DFT results

amorphous Sc0.7Si0.3O1.65 on top of GaN by r2SCAN with hybrid band edges (remark: a learned potential made the glass; this method failed a lab check: barrier for electrons) → conduction-band edge of Sc0.7Si0.3O1.65 above that of GaN 2.761 eV
LaZn(100) grown on Cs2S(100) by r2SCAN+rVV10 (remark: this method failed a lab check: work of separation) → ideal work of separation 0.57 J/m2
AlAs(100)/GaAs(100) heterojunction, lattice match 2 by r2SCAN+rVV10 (remark: this method missed its lab check) → conduction-band edge of AlAs above that of GaAs 0.20 eV [observed: the interface of GaAs with AlAs: conduction band offset 0.29 eV (AlAs's edge is the higher, 300 K)]
Pt3Pb on AlP(001) by r2SCAN with HSE06 band edges (remark: this method failed its lab check) → Schottky barrier to the conduction band 0.74 eV, Schottky barrier to the valence band 1.52 eV
CrP2 on AlGaAs2(001) by r2SCAN with HSE06 band edges (remark: this method failed its lab check) → Schottky barrier to the conduction band 1.20 eV, Schottky barrier to the valence band 0.54 eV
CuBr(110) grown on MgSiAs2(110) by r2SCAN+rVV10 → work of separation W_sep 0.61 J/m2, min. cross-interface atomic distance 2.28 Å, dipole at the interface 0.63 eV
P41212 SiO2(001) on P42/mnm MoO2(001) by r2SCAN+rVV10 (remark: this method missed its lab check) → film's static dielectric constant along the surface normal 3.86
CrB2 on 4H-SiC(0001) by DFT (r2SCAN) → specific interfacial energy 1.80 J/m2
amorphous Si3N4 on top of SiGe3 by dielectric-dependent PBE0 (remark: a learned potential made the glass; this method failed its lab check) → theoretical dielectric film band gap (Eg) 4.655 eV
Ag(111) deposited on BaWO4(001) by r2SCAN+rVV10 with HSE06 band edges → Schottky barrier to the conduction band 2.13 eV
C2/c Nb2O5(100) on R-3c Al6Ge5(10-11) by r2SCAN+rVV10 with HSE06 band edges → valence-band edge of Nb2O5 above that of Al6Ge5 -3.73 eV, conduction-band edge of Nb2O5 above that of Al6Ge5 -0.43 eV
ZrSiO4(110) grown on MgO(100) by r2SCAN+rVV10 → ideal work of separation 0.85 J/m2, smallest cross-interface atomic separation 2.09 Å, interfacial dipole energy 1.21 eV
amorphous SiO1.45N0.36 on top of monolayer WS2 by DFT (r2SCAN) (remark: a learned potential made the glass; this method failed its lab check) → ρ (insulator) 2.407 g/cm3, high-frequency dielectric constant of the insulator 2.474
type-B NiSi2(111)/Si(111) interface with S substituted for Si, 0.49 x 10^14 cm^-2 by DFT (r2SCAN) (remark: an idealized interface; this method failed its lab check) → E_seg (from bulk Si) -1.26 eV, interface segregation energy with respect to a bulk-like site in NiSi2 -1.22 eV, change in n-type Schottky barrier height (doped − undoped) -0.08 eV
CuAu3(100) grown on zinc-blende BN(100) by r2SCAN+rVV10 → smallest cross-interface atomic separation 1.94 Å, interfacial dipole energy 0.65 eV
HfZn2 on 4H-SiC(0001) by DFT (r2SCAN) → specific interfacial energy 0.82 J/m2